DFT results

the reaction C2H4* → 2 CH2* on Hf/N-terminated HfN(100) by rev-vdW-DF2 (remark: not checked against measurements) -> reaction energy (each species adsorbed separately) 0.79 eV
decomposition of SiH$_2$F* into SiH$_2$* and F* over Ni/Si-terminated NiSi(010) (lattice constants ordered b < a < c) by RPBE//rev-vdW-DF2 (remark: not checked against measurements; a bond is so stretched that an adsorbate may be little more than its pieces) -> reaction energy (each species adsorbed separately) -0.55 eV
H-covered GaN(000-1), reaction GaCl3(g) + H* → GaCl2* + HCl(g) (exchange with a surface group; the molecule's Cl atom bonds to the surface group's H atom, and the rest of the molecule stays on the surface) at a surface N atom, H on three top atoms in four, 1.05 nm² cell by r2SCAN+rVV10 (remark: not checked against measurements) -> reaction energy (from the separated reactants to the separated products) -0.24 eV
Si$_{0.5}$Ge$_{0.5}$(100)-(2×1) surface, each dimer atom capped by one F, etch step (*Ge)GeF3 → *GeF + GeF2(g) (GeF2 leaving; once the site has reacted with 2 F2), 1.22 nm² surface cell by rev-vdW-DF2//r2SCAN+rVV10 (remark: not checked against measurements; one random arrangement of the alloy; other bonds change too) -> reaction energy (to the adsorbed products, before desorption) 0.41 eV
hydrogen-terminated silicon (110) with one Si-H bond per top-layer atom, etch step (*Si)(*SiH)2SiCl + Cl2(g) → (*SiH)2SiCl2 + *SiCl (Cl2 breaking the Si-Si back bond), 1.25 nm² surface cell by r2SCAN+rVV10 (remark: not checked against measurements) -> reaction energy (from the separated reactants to the product) -2.45 eV
dissociation of adsorbed CHNH$_2$ into CHNH* and H* on Al-terminated NiAl(100) by rev-vdW-DF2 (remark: not checked against measurements) -> reaction energy (each species adsorbed separately) -0.93 eV
otherwise adsorbate-free AlAs(110) surface, reaction AsH2* + H* → AsH* + H2(g) (elimination from an adsorbed fragment; the group's H leaves with the other site's H, and its As atom bonds to that site) at two bonded surface atoms (Al-AsH2 and As-H), 1.36 nm² surface cell by rev-vdW-DF2//r2SCAN+rVV10 (remark: not checked against measurements) -> reaction energy (to the separated products) 0.33 eV
hydroxylated rutile SnO$_2$(110) with 4.7 terminal OH and 4.7 bridging OH per nm², reaction O-SnMe3* + H2O → O-SnMe2(OH)* + CH4 (co-reactant's ligand exchange; following O-H* + SnMe4 → O-SnMe3* + CH4; the grafted Sn is bonded to one O of the surface), 1.29 nm² surface cell by ωB97M-V//r2SCAN+rVV10 (remark: not checked against measurements; other bonds change too; sensitive to the slab's thickness) -> reaction energy (from the separated reactants to the separated products) -0.88 eV, reaction energy (from the separated reactants to the adsorbed products, before desorption) -1.09 eV, desorption energy of the gaseous product 0.22 eV